monoclinic HfO2 (No. 14), H–Y defect pair (H_i–Y_Hf), charge 0, atom: Hf with 7 O at 2.08 to 2.18 Å and 1 H at 2.34 Å, 2.3 Å from the defect | r²SCAN | net Bader charge on Hf in the ground state 2.63 e | shift in the QTAIM atomic charge of Hf from its value in the defect-free crystal -0.02 e